First-principles data

Formula & Symmetry & Case & Theory & Remark & Highest Γ-point phonon frequency [cm-1] \\
\hline
Hf4ZrFe5 & P4/mmm & - & DFT (LDA) & without LO-TO splitting & 260 \\
triclinic C6H6N2O2Te & P-1, #2 & at 1.5 GPa & r²SCAN+D3(BJ) & without LO-TO splitting & 3466 \\
monoclinic C2H3AuClN & P21/m, #11 & - & rVV10 & without LO-TO splitting & 3023 \\
trigonal CaCd3Se2Te2 & P3m1, #156 & - & PET-MAD-S 1.6+D3(BJ) (machine-learned potential) & without LO-TO splitting & 238 \\
rhombohedral BaCa2Zn2CdSn & R3m, #160 & - & hybrid DFT (HSE06) & without LO-TO splitting & 184 \\
trigonal Ti2FeF9 & P-3m1, #164 & - & DFT (PBEsol) & without LO-TO splitting & 582 \\
tetragonal LiZnBN2 & I-4m2, #119 & - & PET-OMAD-S (machine-learned potential) & without LO-TO splitting & 1701 \\
orthorhombic ZrV2N & Cmmm, #65 & - & DFT (r2SCAN) & without LO-TO splitting & 624 \\